First-principles data

Formula & Space group & Case & Functional & Remark & Result \\
\hline
Fe3Si2 & R-3m, no. 166 & - & OFR2 & - & volume per atom 12.2 Å³ per atom \\
ScMg2As2 & P-3m1, no. 164 & -3% equibiaxial strain in (10-10), other strain components zero & r2SCAN+D3(BJ) & - & mean NN distance 2.580 angstrom; smallest first-neighbour distance of magnesium 2.524 angstrom; largest Mg–ligand distance in the first coordination shell 2.650 angstrom \\
TaCo4Al3 & I4/mmm & - & r2SCAN+SOC & - & near-Fermi-level density of states (DOS, window half-width ≈ 0.2 eV) 0.271 states/eV per atom; max. atomic spin moment ms 0.739 Bohr magnetons; maximum on-site orbital magnetic moment (absolute value) 0.018 Bohr magnetons \\
Ir8Ag & I4/mmm & - & hybrid DFT (HSE06) & doubtful: it includes the strain energy of another functional's geometry & ΔEf 0.39 eV per atom \\